{"compound": "VRh3", "space_group": "Pm-3m", "system": "Mo_{V} center, 1 in 8", "method": "r²SCAN", "a [Å]": 3.781, "mean dopant–neighbour distance over the 12 closest atoms [Å]": 2.685, "ΔV_atom/V_atom [%]": 0.577}
{"compound": "Zr2Nb2WC5", "space_group": "Cm", "system": "Ti_{Zr} center (site 2 of 2), 1 in 6", "method": "r²SCAN", "a [Å]": 5.537, "b [Å]": 3.197, "c-axis lattice parameter [Å]": 13.16, "mean dopant–neighbour distance over the 6 closest atoms [Å]": 2.245, "ΔV_atom/V_atom [%]": -1.346}
{"compound": "Zr3Pt2AuAl3", "space_group": "P31m", "system": "Ni_{Pt} center, 1 in 6", "method": "r²SCAN", "a [Å]": 6.814, "c-axis lattice parameter [Å]": 3.994, "mean dopant–neighbour distance over the 9 closest atoms [Å]": 2.713, "ΔV_atom/V_atom [%]": -1.097}
{"compound": "Ag2InBSe4", "space_group": "P1", "method": "r²SCAN", "a [Å]": 8.385, "b [Å]": 8.385, "c-axis lattice parameter [Å]": 12.22}
{"compound": "CaLaZnIn", "space_group": "F-43m", "method": "r²SCAN", "a [Å]": 7.646}
{"compound": "BaIrGe3", "space_group": "I4mm", "system": "Pb substituting for Ge (4-fold site), 1 in 15", "method": "r²SCAN", "a [Å]": 4.605, "c-axis lattice parameter [Å]": 10.31, "mean dopant–neighbour distance over the 4 closest atoms [Å]": 2.816, "ΔV_atom/V_atom [%]": 2.559}
{"compound": "Co7Pd4Ni5", "space_group": "Pmm2", "method": "PBEsol", "a [Å]": 2.569, "b [Å]": 4.119, "c-axis lattice parameter [Å]": 17.54}
{"compound": "BeCN2", "system": "(100) slab, about 9 Å thick (on the ordered crystal's own axes)", "method": "PBEsol", "a [Å]": 2.961, "b [Å]": 8.582, "average nearest-neighbor distance ⟨dNN⟩ [Å]": 1.334, "thickness d from the bottommost to the topmost atom [Å]": 7.849}
{"compound": "cadmium germanium phosphide chalcopyrite", "system": "Bi_{P} center, 1 in 16", "method": "r²SCAN", "a [Å]": 5.816, "c-axis lattice parameter [Å]": 10.92, "mean dopant–neighbour distance over the 4 closest atoms [Å]": 2.727, "ΔV_atom/V_atom [%]": 2.765}
{"compound": "YbOs2", "space_group": "P63/mmc", "system": "Y_{Yb} center, 1 in 12", "method": "r²SCAN", "a [Å]": 5.272, "c-axis lattice parameter [Å]": 8.705, "mean dopant–neighbour distance over the 16 closest atoms [Å]": 3.143, "ΔV_atom/V_atom [%]": 0.232}
{"compound": "Li2TlAsS4", "space_group": "I-42m", "system": "Hg_{Li} center, 1 in 8", "method": "r²SCAN", "a [Å]": 6.695, "c-axis lattice parameter [Å]": 8.262, "mean dopant–neighbour distance over the 4 closest atoms [Å]": 2.851, "ΔV_atom/V_atom [%]": 2.072}
{"compound": "Y5PtSe4", "space_group": "Fmmm", "method": "r²SCAN", "a [Å]": 5.740, "b [Å]": 5.741, "c-axis lattice parameter [Å]": 29.40}
{"compound": "CaNiAgGe", "space_group": "P4/nmm", "method": "r²SCAN", "a [Å]": 3.969, "c-axis lattice parameter [Å]": 10.05}
{"compound": "manganese monoboride (MnB)", "space_group": "I41/amd", "method": "PBEsol", "a [Å]": 2.918, "c-axis lattice parameter [Å]": 15.06, "calculated density [g/cm³]": 6.808, "average nearest-neighbor distance ⟨dNN⟩ [Å]": 1.965, "average distance from Mn to its 7 nearest neighbors [Å]": 2.148, "measured": "MnB (Pnma): density = 6.32 g/cm³ (X-ray)"}
{"compound": "In7P2Sb5", "space_group": "Cm", "method": "r²SCAN", "a [Å]": 7.807, "b [Å]": 4.507, "c-axis lattice parameter [Å]": 25.92}
{"compound": "pentavanadium octasulfide (V5S8)", "space_group": "C2/m", "system": "Cu_{S} center (site 2 of 3), 1 in 16", "method": "r²SCAN", "a [Å]": 11.35, "b [Å]": 6.918, "c-axis lattice parameter [Å]": 8.031, "mean dopant–neighbour distance over the 3 closest atoms [Å]": 2.655, "ΔV_atom/V_atom [%]": 3.545}